Ni3Te4 in R-3m, #166, at 5 GPa / HISS / calculated Eg 0.00 eV
Zr2OsCo in R-3m, #166, (110) in-plane biaxial strain of +3%, no out-of-plane cell relaxation / HISS (remark: not the ground state) / calculated Eg 0.00 eV
Hf2ZrSnS8 in P2/m, #10 / HSE06 / calculated Eg 1.15 eV
InPS in C2/m, #12 / r2SCAN / calculated Eg 1.01 eV